Computed values

Task: estimate the GFN1-xTB (tight binding) result for a neutral Ta vacancy (V_Ta) in TaNbW2S8 (tantalum niobium tungsten sulfide) in P-6m2 (48-atom cell).
Answer: density of states within about 0.4 eV of the Fermi level 0.483 states/eV per atom

Task: estimate the HSE06 result for SrIr4Zn8 intermetallic in C2/m.
Answer: density of states within about 0.4 eV of the Fermi level 0.288 states/eV per atom